Computed values

| crystal | symmetry | functional | average intralayer effective mass of electrons at the r²SCAN level [m_e] |
|---|---|---|---|
| 3R-MoS2 | R3m | derived from a calculation of effective masses (r2SCAN on HSE06+D3's structure, without spin-orbit coupling) | 0.69 |
| SnCaI4 | Pmm2 | DFT-r2SCAN | 0.19 |
| hexagonal In2ZnS4 | P63mc | derived from a calculation of effective masses (r2SCAN on HSE06+D3's structure, without spin-orbit coupling) | 0.20 |
| GaSI | Pca21 | derived from a calculation of effective masses (r2SCAN on HSE06+D3's structure, without spin-orbit coupling) | 0.57 |
| Cd2SBr2 | R-3m | derived from a calculation of effective masses (r2SCAN on HSE06+D3's structure, without spin-orbit coupling) | 0.32 |
| ZrHg3S2Cl6 | P21/c | derived from a calculation of effective masses (r2SCAN on HSE06+D3's structure, without spin-orbit coupling) | 1.23 |
| ZnGa2Se4 | C2/m | derived from a calculation of effective masses (r2SCAN on HSE06+D3's structure, without spin-orbit coupling) | 0.41 |
| GaTeCl | Pnnm | derived from a calculation of effective masses (r2SCAN on HSE06+D3's structure, without spin-orbit coupling) | 0.33 |